First-principles data

Compound & Case & Functional & Remark & Length of the Ru-N bond created by the reaction, measured in the product [Å] \\
\hline
OH/NH-covered β-Si3N4(0001), with 6.0 OH nm⁻² and 6.0 NH nm⁻² & reaction N-H* + Ru(EtCp)(NC4H4) → N-Ru(EtCp)* + pyrrole (Ru(EtCp)(NC4H4) = (ethylcyclopentadienyl)(pyrrolyl)ruthenium), 1.50 nm² cell & r2SCAN+rVV10 & other bonds change too; the slab has a lower form & 2.42 \\
amorphous Si2N2O with 1.7 NH2, 3.4 OH and 3.4 NH per nm² & reaction N-H* + Ru(EtCp)2 → N-Ru(EtCp)* + EtCpH (Ru(EtCp)2 = bis(ethylcyclopentadienyl)ruthenium), 1.18 nm² cell & r2SCAN+rVV10 & its edge-sharing tetrahedra may be unusually reactive; one patch of a glass that a learned potential made; the slab has a lower form & 1.96 \\
AlN(0001) with three NH2 and one NH3 per four surface Al atoms & reaction Ru(acac)2(CO)2 → Ru(acac)2(CO)* + CO (Ru(acac)2(CO)2 = bis(acetylacetonato)dicarbonylruthenium), 1.00 nm² cell & r2SCAN+rVV10 & the polar slab has an unscreened field & 2.34 \\